DFT results

| Compound | Symmetry | Method | Result |
|---|---|---|---|
| Ca$_{2}$InSbO$_{6}$ | C2/m | DFT-r2SCAN | electron density of states mass 0.39 m_e; effective density of conduction states at 300 K 6.1e+18 per cm³; distance to the next conduction band 3.23 eV; hole mass 2.1 m_e; hole density of states mass 2.9 m_e; effective density of valence states at 300 K 1.2e+20 per cm³ |
| PbHCl$_{3}$ | P$\bar{1}$ | r2SCAN+rVV10 | electron density of states mass 2.1 m_e; effective density of conduction states at 300 K 7.4e+19 per cm³; distance to the next conduction band 0.53 eV; hole mass 2.2 m_e; hole density of states mass 3.8 m_e; effective density of valence states at 300 K 1.9e+20 per cm³ |
| barium yttrium tantalate | C2/m | DFT-r2SCAN | electron density of states mass 1.8 m_e; effective density of conduction states at 300 K 6.2e+19 per cm³; distance to the next conduction band 0.00 eV; hole mass 2.6 m_e; hole density of states mass 11 m_e; effective density of valence states at 300 K 8.6e+20 per cm³ |
| CsBiZn2Br8 | R-3 | r2SCAN+rVV10 | electron density of states mass 1.1 m_e; effective density of conduction states at 300 K 2.9e+19 per cm³; distance to the next conduction band 0.24 eV; hole mass 6.3 m_e; hole density of states mass 9.1 m_e; effective density of valence states at 300 K 6.9e+20 per cm³ |
| RbLiNbBr6 | P-31c | r2SCAN+rVV10 | electron density of states mass 11 m_e; effective density of conduction states at 300 K 9.4e+20 per cm³; distance to the next conduction band of its spin 0.00 eV; distance to the conduction bottom of the other spin 0.46 eV; hole mass 13 m_e; hole density of states mass 10 m_e |
| Tl$_{2}$CeNpSe$_{4}$ | P2/m | r2SCAN+rVV10 | electron density of states mass 7.2 m_e; effective density of conduction states at 300 K 4.9e+20 per cm³; distance to the next conduction band of its spin 0.00 eV; distance to the conduction bottom of the other spin 0.23 eV; hole density of states mass 16 m_e; effective density of valence states at 300 K 1.5e+21 per cm³ |
| Cs(NH$_{3}$)OH | P2$_{1}$/c | r2SCAN+rVV10 | electron density of states mass 0.42 m_e; effective density of conduction states at 300 K 6.7e+18 per cm³; distance to the next conduction band 0.22 eV; hole mass 18 m_e; hole density of states mass 15 m_e; effective density of valence states at 300 K 1.4e+21 per cm³ |
| La$_{2}$CuCoO$_{6}$ | P2$_{1}$/c | r2SCAN+U | electron density of states mass 2.3 m_e; effective density of conduction states at 300 K 8.5e+19 per cm³; distance to the next conduction band of its spin 0.00 eV; distance to the conduction bottom of the other spin 0.35 eV; hole mass 0.63 m_e; hole density of states mass 1.1 m_e |
| Ca$_{2}$SmTaO$_{6}$ | Pc | DFT-r2SCAN | electron density of states mass 5.2 m_e; effective density of conduction states at 300 K 3e+20 per cm³; distance to the next conduction band 0.00 eV; hole mass 6.9 m_e; hole density of states mass 14 m_e; effective density of valence states at 300 K 1.3e+21 per cm³ |
| C$_{13}$H$_{13}$FN$_{2}$OS | P$\bar{1}$ | r2SCAN+rVV10 | electron density of states mass 12 m_e; effective density of conduction states at 300 K 1e+21 per cm³; distance to the next conduction band 0.03 eV; hole mass 6.8 m_e; hole density of states mass 8.0 m_e; effective density of valence states at 300 K 5.7e+20 per cm³ |
| C$_{12}$H$_{10}$CuIN$_{6}$ | P$\bar{1}$ | r2SCAN+rVV10 | electron density of states mass 4.0 m_e; effective density of conduction states at 300 K 2e+20 per cm³; distance to the next conduction band 0.09 eV; hole density of states mass 23 m_e; effective density of valence states at 300 K 2.7e+21 per cm³; distance to the next valence band 0.03 eV |
| rubidium magnesium phosphate | Pnma | DFT-r2SCAN | electron density of states mass 0.51 m_e; effective density of conduction states at 300 K 9.2e+18 per cm³; distance to the next conduction band 1.53 eV; hole mass 2.9 m_e; hole density of states mass 5.8 m_e; effective density of valence states at 300 K 3.5e+20 per cm³ |